PBEsol gives K2N2F (P-1) a density of states within about 0.4 eV of the Fermi level of 0.378 states/eV per atom.
HSE06 predicts that a neutral missing Ga atom (site 1 of 3) in Zr-Cu-Ga compound ZrCu6Ga6 (C2/m) (26-atom supercell) has a density of states within about 0.4 eV of the Fermi level of 0.283 states/eV per atom.
HSE06 gives a Cu dopant on a Ni site in Zr-Ni-Ag compound Zr2Ni2Ag (P4/mbm) (substituted fraction x = 1/12) a density of states within about 0.4 eV of the Fermi level of 0.575 states/eV per atom.
r2SCAN gives TiRh6Al5 (Cmmm) a density of states within about 0.4 eV of the Fermi level of 0.463 states/eV per atom.
LDA predicts that an O dopant on a N site in La9In3N2 (lanthanum indium nitride) (P-3m1) (substituted fraction x = 1/4) has a density of states within about 0.4 eV of the Fermi level of 0.860 states/eV per atom.
HSE06 gives a Na dopant on a Zr site (site 1 of 2) in Hf-Zr-Ti compound Hf4Zr3Ti (Pmn21) (substituted fraction x = 1/12) a density of states within about 0.4 eV of the Fermi level of 0.648 states/eV per atom.
LDA (VWN) predicts that ZrTi2Te6 (P-31m) has a density of states within about 0.4 eV of the Fermi level of 0.537 states/eV per atom.
LDA gives neutral Sc on the Mg site in Mg-Sc-Pd-Ni compound MgScPdNi (F-43m) (32-atom supercell) a density of states within about 0.4 eV of the Fermi level of 0.627 states/eV per atom.
HSE06 predicts that In substituting for Ga (8-fold site) in Y3Ir2Ga9 (C2/m) (1 in 18) has a density of states within about 0.4 eV of the Fermi level of 0.212 states/eV per atom.
rMS-RPBEl predicts that a Pb dopant on a Ti site (next to 3 C) in Ti4Ga2CN (P-3m1) (substituted fraction x = 1/16) has a density of states within about 0.4 eV of the Fermi level of 0.407 states/eV per atom.
HISS predicts that a Cu dopant on a Zn site in Pd5Zn2Si (palladium zinc silicide) (Pbam) (substituted fraction x = 1/8) has a density of states within about 0.4 eV of the Fermi level of 0.194 states/eV per atom.
r2SCAN+SOC predicts that a Nb dopant on a Ti site in Cr3Si-type Ti3Pt (substituted fraction x = 1/24) has a density of states within about 0.4 eV of the Fermi level of 1.107 states/eV per atom.
r2SCAN+rVV10 gives 9R-barium ruthenium trioxide (remark: doubtful: the average over energy may be far from the value at the Fermi level itself, and can even change the other way) a density of states within about 0.4 eV of the Fermi level of 0.592 states/eV per atom.
r2SCAN predicts that neutral Cu on the Mn site in CuMnTe2 (copper manganese telluride) (P-4m2) (32-atom supercell) has a density of states within about 0.4 eV of the Fermi level of 0.549 states/eV per atom, a spin polarisation near the Fermi level of 42.03 %, a net spin moment of the cell of 26.1 μB and a largest spin moment on one atom of 4.315 μB.
HSE06 gives a neutral missing B atom in Sc2HfB6 (scandium hafnium boride) (P6/mmm) (27-atom supercell) a density of states within about 0.4 eV of the Fermi level of 0.246 states/eV per atom.
LDA gives a vanadium dopant on a Mo site (site 2 of 2) in TiMo2S6 (titanium molybdenum sulfide) (Cm) (substituted fraction x = 1/6) a density of states within about 0.4 eV of the Fermi level of 0.462 states/eV per atom, a net spin moment of the cell of 0.002 μB and a largest spin moment on one atom of 0.002 μB.